{"formula": "ScCo4Sn2Ge4", "sg": "I-42m", "case": "(001)-oriented surface, slab thickness = 12.4 Å", "xc": "MS0", "remark": "doubtful: it includes the strain energy of another functional's geometry", "surface energy [J/m2]": 1.43}
{"formula": "BaLaPd2Ga2", "sg": "P-3m1", "case": "(11-20)-oriented surface, slab thickness = 4.5 Å", "xc": "DFT (PBEsol)", "surface energy [J/m2]": 0.88}
{"formula": "W7Ag", "sg": "Cmmm", "case": "(100)-oriented surface, slab thickness = 7.9 Å", "xc": "HISS", "remark": "doubtful: it includes the strain energy of another functional's geometry", "surface energy [J/m2]": 3.87}
{"formula": "CoGaGe", "sg": "F-43m", "case": "(110)-oriented surface, slab thickness = 9.8 Å", "xc": "DFT (PBEsol)", "surface energy [J/m2]": 1.36}
{"formula": "Sr4ZnIn", "sg": "P4/mmm", "case": "(110)-oriented surface, slab thickness = 8.4 Å", "xc": "SOGGA", "remark": "doubtful: it includes the strain energy of another functional's geometry", "surface energy [J/m2]": 0.52}
{"formula": "MgYAuAg", "sg": "F-43m", "case": "(110)-oriented surface, slab thickness = 4.9 Å", "xc": "hybrid DFT (HSE06)", "remark": "doubtful: it includes the strain energy of another functional's geometry", "surface energy [J/m2]": 0.97}
{"formula": "ScTiCo2", "sg": "P4/mmm", "case": "(110) surface, 6.3 Å film", "xc": "PET-OMat-S (machine-learned potential)", "surface energy [J/m2]": 1.61}
{"formula": "Ca2LaGa6", "sg": "P6/mmm", "case": "(10-10)-oriented surface, slab thickness = 19.1 Å", "xc": "DFT (r2SCAN)", "surface energy [J/m2]": 1.26}
{"formula": "Y3Sc2", "sg": "C2/c", "case": "(001)-oriented surface, slab thickness = 12.4 Å", "xc": "N12", "remark": "doubtful: it includes the strain energy of another functional's geometry", "surface energy [J/m2]": 1.43}
{"formula": "Li3Ba2TaN4", "sg": "C2/c", "case": "(001)-oriented surface, slab thickness = 4.8 Å", "xc": "BEEF-vdW", "remark": "doubtful: it includes the strain energy of another functional's geometry", "surface energy [J/m2]": 0.77}
{"formula": "Ta2NbP", "sg": "Cmcm", "case": "(010)-oriented surface, slab thickness = 14.4 Å", "xc": "DFT (PBEsol)", "surface energy [J/m2]": 2.77}
{"formula": "Cu3Au-type Pt3In", "case": "(111)-oriented surface, slab thickness = 6.9 Å", "xc": "PBEsol+SOC", "remark": "doubtful: it includes the strain energy of another functional's geometry", "surface energy [J/m2]": 1.57}
{"formula": "Pd4Au4Ag", "sg": "I4/mmm", "case": "(100) surface, 12.7 Å film", "xc": "DFT (r2SCAN)", "surface energy [J/m2]": 1.47}
{"formula": "Ag5Al2", "sg": "R-3m", "case": "(10-11)-oriented surface, slab thickness = 7.5 Å", "xc": "EAM (force field)", "remark": "doubtful: the cells may differ in a second way, such as a distortion that only some of them made, so their differences needn't come from the stated change", "surface energy [J/m2]": 1.05}
{"formula": "Pu2Pd2In", "sg": "P4/mbm", "case": "(100)-oriented surface, slab thickness = 3.7 Å", "xc": "hybrid DFT (HSE06)", "remark": "not the ground state; doubtful: it includes the strain energy of another functional's geometry", "surface energy [J/m2]": 1.08}
{"formula": "Nb5Al", "sg": "Cmmm", "case": "(010)-oriented surface, slab thickness = 13.6 Å", "xc": "hybrid DFT (HSE06)", "remark": "doubtful: it includes the strain energy of another functional's geometry", "surface energy [J/m2]": 2.62}